compound; space group; system; method; ρλ along the a axis at constant λ [×10⁻¹⁶ Ω m²]; ρ₀λ product along b (constant mean free path approximation) [×10⁻¹⁶ Ω m²]; ρ₀λ product along c (constant mean free path approximation) [×10⁻¹⁶ Ω m²]; resistivity times electron mean free path (same λ for all states, from the directional mean of the conductivity) [×10⁻¹⁶ Ω m²]
BaPd₄B; Pnma; r2SCAN structure, axes b < a < c; HSE06; 18.9; 34.1; 62.0; 30.5